Calculated properties

PBEsol gives a (110)-oriented surface of zinc-blende SiGe (13.7 Å film, hydrogen-capped) a computed minimum direct band gap of 0.814 eV. PBEsol predicts that substitutional Ni on the Pt site (Ni(Pt)) (next to 11 Pt and 1 Ti) in TiPt8 in I4/mmm, #139 (6.25% Ni) has an a-axis length of 8.264 Å, a lattice parameter c of 3.866 Å, a doped-site bond distance d_avg, averaged over the 12 nearest neighbours of 2.734 Å and a volume change per atom of -1.452 %. LDA predicts that InGaAl2O6 in R3 (remark: doubtful: it includes the strain energy of another functional's geometry) has an alloy formation enthalpy from the R3c parent compounds GaAlO3 and InAlO3 of 16.97 meV atom⁻¹. PBE predicts that a (110)-oriented surface of Co2CrSi Heusler alloy (8.0 Å film) has a near-Fermi-level density of states (DOS, window half-width ≈ 0.2 eV) of 0.969 states/eV per atom, a spin polarisation near the Fermi level of 60.66 % and a max. atomic spin moment m_s of 2.519 μ_B. LDA gives Hf4C3N in Pm-3m, #221 a compression modulus of 279 GPa. PBEsol predicts that substitutional F on the O site (F(O)) (site 4 of 5) in In2GeSiO7 in Cm, #8 (1 in 21) has an a-axis length of 6.574 Å, a unit cell dimension b of 8.914 Å, a lattice parameter c of 4.860 Å, an average distance from the dopant site to its nearest neighbor of 1.880 Å and a volume change per atom of 1.826 %. PET-OMat-S (machine-learned potential) gives PtNiAl2 in P2_1, #4 (remark: without LO-TO splitting) a highest phonon wavenumber at q = 0 (without LO–TO splitting) of 375 cm-1. LDA gives a neutral Ge vacancy (V(Ge)) (site 9 of 15) in SiGe15 in P3m1, #156 (48-atom cell, Ge-rich) (remark: doubtful: it includes the strain energy of another functional's geometry) a defect formation energy of 2.88 eV. PBE predicts that a neutral P vacancy (V(P)) in Ru2PSb in Pmn2_1, #31 (32-atom cell) has a near-Fermi-level density of states (DOS, window half-width ≈ 0.4 eV) of 0.707 states/eV per atom. PBEsol gives Cd2MgZnS2Se2 in Fmm2, #42 a harmonic average of the effective mass of holes over crystal directions of 0.282 m_e and an alloy formation enthalpy from the Pmm2 parent compounds CdZnSSe and CdMgSSe of 1.198 meV atom⁻¹. PBEsol predicts that Rb substituting for Sr in BaSrSbVO6 in F-43m (1 in 4) has a total spin magnetic moment of the cell of 6.999 μ_B and a max. atomic spin moment m_s of 1.294 μ_B. PBE+D3(BJ) predicts that a neutral S vacancy (V(S)) in 2H-molybdenum disulfide in P6_3/mmc, #194 (under +1.5% of biaxial strain in the (0001) plane, 24-atom cell, S-rich) has a defect formation energy of 3.47 eV. PBEsol predicts that a (110)-oriented surface of RuNiAl2 in P4/mmm, #123 (10.5 Å film) has a γ_surf of 2.21 J m⁻². LDA gives Ga10P8SbAs in Pm, #6 (remark: doubtful: it includes the strain energy of another functional's geometry) a formation energy from the elements of -0.32 eV per atom. HSEsol predicts that a neutral Te vacancy (V(Te)) (site 4 of 6) in ScSb3Te6 in Cm, #8 (30-atom cell) has a computed width of the largest electronic gap close to E_F of 0.357 eV and a computed highest occupied to lowest unoccupied eigenvalue gap of 0.357 eV. LDA gives a sheet of InS (indium monosulfide) in C2/m, #12 (5 layers) an electron affinity of 4.52 eV.